First-principles data

r²SCAN+rVV10 predicts that a surface Si atom (bonded to 4 Ni and Si, and to O of the adsorbate; 0.1 Å above the adsorbate-free surface's top heavy atom) beside intact adsorbed O2 on bare NiSi(010), in the setting Pnma, whose b is the shortest axis (coverage 0.89 per nm²) (remark: the thin slab distorts; the surface is metastable, as it has a lower form; at best metastable, as a reacted form is lower) has a minimum Si–Ni bond length of 2.29 Å, a maximum bond distance r_max(Si–Ni) of 2.41 Å, a Si–Si bond length of 2.49 Å and a Si–O(ads) bond length of 1.69 Å.